DFT results

formula	space group	system	functional	remark	result
Mg4Ag2Cu	R-3m	neutral Ag vacancy, 28-atom cell	HSE12s	-	mean density of states in a window of roughly ±0.4 eV centred on E_F 0.300 states/eV per atom
MoHfSi	P31m	tungsten on the molybdenum site (W_Mo), on 1 of 9 sublattice sites	DFT-PBEsol	-	mean density of states in a window of roughly ±0.4 eV centred on E_F 0.847 states/eV per atom
InPt4	C2/c	zinc on the indium site (Zn_In), on 1 of 6 sublattice sites	r2SCAN+SOC	-	mean density of states in a window of roughly ±0.4 eV centred on E_F 0.616 states/eV per atom
Tl6Ni	P4/mmm	-	DFT (LDA)	-	mean density of states in a window of roughly ±0.4 eV centred on E_F 0.534 states/eV per atom
Sc2SbS	R-3m	selenium on the sulfur site (Se_S), on 1 of 7 sublattice sites	r2SCAN-L	-	mean density of states in a window of roughly ±0.4 eV centred on E_F 0.469 states/eV per atom
Pd8Co	I4/mmm	neutral palladium vacancy (V_Pd) (next to 1 Co and 11 Pd), supercell size: 27 atoms	DFT-PBEsol	-	mean density of states in a window of roughly ±0.4 eV centred on E_F 1.393 states/eV per atom; spin polarization ratio near the Fermi energy -36.19 %; largest single-site spin moment (m_max) 2.245 μB
InGeGaTe3	P3m1	-	BLYP	-	mean density of states in a window of roughly ±0.4 eV centred on E_F 0.387 states/eV per atom
Sc5As3	P63/mcm	-	DFT-PBEsol	-	mean density of states in a window of roughly ±0.4 eV centred on E_F 0.748 states/eV per atom
Zn2Y3Si4	C2/m	neutral yttrium self-interstitial (Y_i), supercell size: 27 atoms	DFT (r2SCAN)	-	mean density of states in a window of roughly ±0.4 eV centred on E_F 0.333 states/eV per atom
Rh2ThB2C	I4/mmm	-	DFT-PBEsol	-	mean density of states in a window of roughly ±0.4 eV centred on E_F 0.230 states/eV per atom
ScRh2CoC	P4/mmm	Cu substituting for Rh, 1 in 12	r2SCAN+SOC	-	mean density of states in a window of roughly ±0.4 eV centred on E_F 0.426 states/eV per atom
1T-TiS2	-	carbon on the sulfur site (C_S), on 1 of 18 sublattice sites	rVV10	-	mean density of states in a window of roughly ±0.4 eV centred on E_F 0.296 states/eV per atom
Mo2Ti3Si3	Amm2	tin on the silicon site (Sn_Si) (site 4 of 4), doped with 16.7% tin	optB86b-vdW	-	mean density of states in a window of roughly ±0.4 eV centred on E_F 0.747 states/eV per atom
NiPt9Mg2	P4/mmm	lithium on the magnesium site (Li_Mg), on 1 of 8 sublattice sites	DFT (r2SCAN)	-	mean density of states in a window of roughly ±0.4 eV centred on E_F 0.844 states/eV per atom; spin polarization ratio near the Fermi energy -14.35 %; largest single-site spin moment (m_max) 0.920 μB
ordered Hf0.25Zr0.25Ti0.5N	P4/mmm	-	HSE12s	-	mean density of states in a window of roughly ±0.4 eV centred on E_F 0.357 states/eV per atom
Al3GaN3As	Pm	-	DFT (r2SCAN)	-	mean density of states in a window of roughly ±0.4 eV centred on E_F 0.045 states/eV per atom
CuNiSr2Sb2	P-6m2	neutral antimony vacancy (V_Sb) (next to 3 Cu), supercell size: 24 atoms	DFT (LDA)	doubtful	mean density of states in a window of roughly ±0.4 eV centred on E_F 0.446 states/eV per atom
V5P3	P63/mcm	neutral vanadium vacancy (Vac_V) (8-fold site), supercell size: 32 atoms	hybrid DFT (HSE06)	-	mean density of states in a window of roughly ±0.4 eV centred on E_F 0.585 states/eV per atom
Cr3HfC2N2	P-1	-	DFT (r2SCAN)	-	mean density of states in a window of roughly ±0.4 eV centred on E_F 0.494 states/eV per atom
Ni6CuIn5	P-6m2	Cd substituting for In (site 2 of 4), 1 in 15	DFT-PBEsol	-	mean density of states in a window of roughly ±0.4 eV centred on E_F 0.606 states/eV per atom
NiPdCo2	I-4m2	neutral palladium vacancy (V_Pd), supercell size: 32 atoms	r2SCAN+rVV10	-	mean density of states in a window of roughly ±0.4 eV centred on E_F 0.851 states/eV per atom; spin polarization ratio near the Fermi energy -69.38 %; cell spin magnetic moment 39.43 μB; largest single-site spin moment (m_max) 2.115 μB
rock-salt LuS	Fm-3m	-	hybrid DFT (HSE06)	-	mean density of states in a window of roughly ±0.4 eV centred on E_F 0.362 states/eV per atom
Ru6Nb2B	Fm-3m	-	DFT-PBEsol	-	mean density of states in a window of roughly ±0.4 eV centred on E_F 0.712 states/eV per atom
PtRuHfSi2	I-4m2	neutral hafnium-on-ruthenium antisite defect (Hf_Ru), supercell size: 45 atoms	DFT (r2SCAN)	-	mean density of states in a window of roughly ±0.4 eV centred on E_F 0.353 states/eV per atom